{"formula": "non-crystalline InGaZnO4", "case": "O vacancy holding one H (charge 0; as H on metal; the missing O was bonded to 3 In and 1 Zn; nearest metals Zn at 1.8 Å, In at 1.9 Å, In at 2.3 Å, In at 2.3 Å and Ga at 3.5 Å)", "xc": "HSE06 on r2SCAN geometries", "remark": "not checked against measurements; a learned potential made the glass; it may ionize in a larger cell; this form is never the stable one in HSE06", "standard deviation of the whole ESR pattern from In, Ga and H hyperfine splittings [mT]": 465.8, "standard deviation of the whole ESR pattern from In, Ga and H hyperfine splittings (without the nucleus that adds most) [mT]": 50.6, "participation ratio of the spin (as a share of a cell of about 170 atoms)": 0.038}